Li3Mg2Ni2RuO8 (Fmm2)
functional: r2SCAN+U
crystal density: 4.76 g/cm^3

Hf3MoAs6 (P21/m)
functional: r2SCAN+rVV10
crystal density: 9.74 g/cm^3
energy relative to competing phases: 39 meV per atom
atomization energy per atom: 5.23 eV per atom
N(EF): 0.32 per eV per atom

LiV2F6 (P42/mnm)
functional: r2SCAN+U
crystal density: 3.66 g/cm^3
energy relative to competing phases: -15 meV per atom
N(EF): 0.25 per eV per atom

monoclinic AlTaO₄ (C2/m, monoclinic)
functional: r²SCAN
crystal density: 6.41 g/cm^3
energy relative to competing phases: 10 meV per atom
atomization energy per atom: 7.00 eV per atom
experiment: AlTaO4 (alumotantite, Pbcn): density = 7.47 g/cm³

monoclinic Y₂FeS₅ (P2₁/c, monoclinic)
functional: r2SCAN+rVV10
crystal density: 4.06 g/cm^3
energy relative to competing phases: 80 meV per atom
atomization energy per atom: 5.27 eV per atom

tetragonal Fe₃Ni₂CuSi₁₂ (P4/mmm, tetragonal)
functional: r²SCAN
crystal density: 4.90 g/cm^3
energy relative to competing phases: 50 meV per atom
atomization energy per atom: 4.84 eV per atom
N(EF): 0.30 per eV per atom

cubic LiCuMn₃Se₄ (P-43m, cubic)
functional: r²SCAN
crystal density: 4.64 g/cm^3
energy relative to competing phases: 64 meV per atom
atomization energy per atom: 3.64 eV per atom

monoclinic YRhB₂O₆ (C2/c, monoclinic)
functional: r²SCAN
crystal density: 5.59 g/cm^3
energy relative to competing phases: 63 meV per atom
atomization energy per atom: 6.40 eV per atom

orthorhombic BaPbCr₂O₅ (Pca2₁, orthorhombic)
functional: r2SCAN+U
crystal density: 6.43 g/cm^3
energy relative to competing phases: 34 meV per atom

SrRu2O4 (I41md), no spin
functional: r²SCAN
crystal density: 6.07 g/cm^3
atomization energy per atom: 5.26 eV per atom

orthorhombic Ta₂RuAu (Pmmm, orthorhombic), NSP calculation
functional: r²SCAN
crystal density: 16.51 g/cm^3
atomization energy per atom: 6.61 eV per atom
N(EF): 0.777 per eV per atom

TiTa2AgZnSn2Ge (P4)
functional: r²SCAN
crystal density: 9.95 g/cm^3
energy relative to competing phases: 105 meV per atom
atomization energy per atom: 4.58 eV per atom
N(EF): 0.36 per eV per atom